{"compound": "Be2SnSiP4", "space_group": "I-4, no. 82", "system": "(001) plane strained biaxially by +2%", "method": "r2SCAN", "average volume per atom [Å³/atom]": 19}